Computed values

crystal, space group, system, theory, remark, result
Bi substituted at the Zr position in non-crystalline Ru50Zr50, -, avg. over sites, RPBE on r²SCAN geometries, not checked against measurements; a learned potential made the glass; only 1 site gave a value, substitution energy relative to bulk Bi and bulk Zr 1.47 eV
"Ni(CH2CHCH2)2 + SiH3N(CH3)2 → Ni(CH2CHCH2)(N(CH3)2) + SiH3CH2CHCH2 (ligand exchange, gas phase)", -, -, PBE0-D3(BJ)//ωB97X-D3(BJ) (ωB97X-V for some structures), not checked against measurements, molar reaction enthalpy Δ_rH at T = 298 K 109.5 kJ/mol
amorphous oxide with a metal composition of In:Ga:Zn = 1:1:2, -, "O atom (bonded to 2 Ga and 1 Zn; 3.29 Å from the defect) at an O vacancy (charge 0; the missing O was bonded to 1 In, 1 Ga and 2 Zn; nearest metals Ga at 1.6 Å, In at 1.6 Å, Zn at 2.7 Å, Zn at 2.9 Å and Ga at 3.1 Å)", LAK on r²SCAN geometries, such values missed their lab check; a learned potential made the glass, C_Q (e²qQ/h) of ¹⁷O 4.72 MHz
Al(Me-amd)(CH3)2 adsorbate on the (0001) face of ruthenium, -, "Me-amd: N,N'-dimethylacetamidinate", optB88-vdW//rev-vdW-DF2, "the same calculation in rev-vdW-DF2 missed its lab check on binding energies; a bond is so stretched that an adsorbate may be little more than its pieces; some starts fell apart, so it may be short-lived", harmonic Gibbs free energy of adsorption at 10 Pa and 400 °C -0.08 eV
Pt, Fm-3m, "step along [011] on the (100) surface, unreconstructed, one layer high, from the vicinal (5 -1 1) surface with terraces 6.9 Å wide, for the Pt atom with 10 neighbours within 3.32 Å", PBEsol, -, atomic shift from the bulk-truncated position perpendicular to the vicinal plane (positive toward the vacuum) 0.18 Å; mean signed deviation of bond lengths from their bulk values 0.6 %; centroid of the occupied d-projected DOS with respect to E_F -2.89 eV
Al(CH3)2Cl* dissociation into Al(CH3)2* and Cl* on Al-terminated RuAl(100) with 13.0 preadsorbed F atoms per nm², -, 1.07 nm² of surface per periodic cell, harmonic transition-state theory on r²SCAN+rVV10//rev-vdW-DF2, "the same calculation in rev-vdW-DF2 missed its lab check on clean surfaces' barriers; the surface itself rearranges; the layer rearranges into a higher form than its reference, and a lower one may exist; an adsorbed state may be short-lived; may be too fast, as any rise to the separated fragments isn't counted", base-10 logarithm of the forward reaction rate constant in s⁻¹ at 200 °C 7.3; base-10 logarithm of the forward reaction rate constant in s⁻¹ at 300 °C 8.2; base-10 logarithm of the forward reaction rate constant in s⁻¹ at 400 °C 8.8
amorphous In-Ga oxide (In:Ga = 2:1), -, "O atom (bonded to 2 In and 1 Ga; 3.99 Å from the defect) (the higher in coupling of 2 such) at an O vacancy holding one H (charge -1; as H on metal; the missing O was bonded to 4 In; nearest metals In at 2.0 Å, In at 2.2 Å, In at 2.4 Å, In at 2.6 Å and Ga at 3.4 Å)", r2SCAN, "such values missed their lab check; a learned potential made the glass; it may ionize in a larger cell; metals trap two of the electrons, and in HSE06 such forms are almost never as stable as charge +1; includes a lasting rearrangement of the glass", C_Q (e²qQ/h) of ¹⁷O 5.54 MHz; quadrupolar asymmetry parameter η_Q 0.28
IGZO, P2/m, "rhodium incorporated on the gallium sublattice, Ga and Zn ordered in rows, charge 0, spin 1, about Cs symmetry, nucleus: O with 1 Ga at 1.87 Å, 2 Zn at 1.97 to 2.25 Å and 1 Rh at 2.05 Å, 2.05 Å from the atom with the most spin, mean of 2 alike", r²SCAN on HSE06 geometries, -, e²qQ/h for ¹⁷O 5.31 MHz; Voronoi spin population of the atom 0.151 electrons
silicon, -, "defect pair of a platinum substitutional and sodium in an interstitial position, charge 0, spin 1/2, about C1 symmetry, nucleus: Na with 9 Si at 2.51 to 2.83 Å and 1 Pt at 2.67 Å, part of the defect, 2.67 Å from the atom with the most spin", r²SCAN on HSE06 geometries, the ground state is unsure; the isotropic part lacks core polarization, ²³Na isotropic hyperfine coupling constant 0.01 MHz; axial component (A∥ − A_iso)/2 of the sodium-23 hyperfine tensor 0.54 MHz
reaction HfCp2Cl2* + SiH3* → HfCp2Cl* + SiH3Cl* on Si-terminated HfSi(210) (axes b < c < a), -, -, RPBE//rev-vdW-DF2, this method puts whole depositions too far uphill, "surface reaction energy ΔE, each adsorbate in its own cell 0.90 eV"
rhodium silicide, Pnma, "randomly located carbon interstitial defects (C_i), 6.0 defects per 100 lattice sites, static lattice, directionally averaged", LDA + Kubo-Greenwood on PBEsol geometries, "not checked against measurements; the host has few or slow carriers, so it may be off severalfold; the interstitials may not be on their most stable site; a cell changed shape, which a film might not allow", residual resistivity ρ_0 222 μΩ-cm; residual electrical resistivity normalized by defect concentration 37 μΩ cm per % of sites
reaction Hf(CH3O)(MeCp)2(NH)* + H* → Hf(MeCp)2(NH)* + CH3OH* on Hf/N-terminated HfN(100), -, -, harmonic transition-state theory on r²SCAN+rVV10//rev-vdW-DF2, "the same calculation in rev-vdW-DF2 missed its lab check on barriers; an adsorbate's ring lies on the surface, and has nearly left its metal; a much lower path may exist; only an estimate, as no saddle converged", log10 of the reverse reaction rate per site in s⁻¹ at unit coverages and 300 °C -3.1
free-standing (111) slab of polar orthorhombic (Pca21) HfO2 with 8 cation layers, -, "bulk P along [001], 4 surface oxygen per face per 45 Å² cell replaced, each by 2 fluorine atoms", r²SCAN+rVV10, not checked against measurements, "E_vac at the face with positive polarisation charge referenced to E_vac at the face with negative polarisation charge -1.93 eV; change in ionization potential relative to the bare film (from the bulk VBM, averaged over both surfaces) 1.39 eV"
titanium digermanide, Fddd, "cleavage along the (001) plane, C54 crystal, b axis shortest and c longest, split between planes spaced 2.19 Å, leaving titanium and germanium outermost on each half", r2SCAN, -, traction at a rigid opening displacement of 0.15 Å 15.7 GPa; traction at a rigid opening displacement of 0.3 Å 24.4 GPa; traction at a rigid opening displacement of 0.45 Å 27.9 GPa; traction at a rigid opening displacement of 0.6 Å 29.2 GPa; traction at a rigid opening displacement of 0.8 Å 24.3 GPa; traction at a rigid opening displacement of 1.05 Å 16.6 GPa
CH3CO_ads → CH3C_ads + O_ads on aluminum-terminated NiAl(100), -, -, harmonic transition-state theory on RPBE//rev-vdW-DF2, -, base-10 logarithm of the forward reaction rate constant in s⁻¹ at 200 °C 9.8; base-10 logarithm of the forward reaction rate constant in s⁻¹ at 300 °C 10.4; base-10 logarithm of the forward reaction rate constant in s⁻¹ at 400 °C 10.8; log10 of the reverse reaction rate per site in s⁻¹ at unit coverages and 300 °C 1.5
"C replacing O, plus added F, near the interface of an amorphous SiO2 layer on amorphous InGaZnO4", -, "a-InGaZnO4 side of interface 1, d = 1.7 Å", TASK, one site in one model; the glass itself may hold the carrier; the passivant doesn't stay bonded at the defect; includes a wider rearrangement of the stack; an unsure charge correction; the same calculation in HSE06 missed its lab check, +5/+3 trap level above the valence band edge of amorphous InGaZnO4 2.02 eV; +3/-1 trap level above the valence band edge of amorphous InGaZnO4 2.07 eV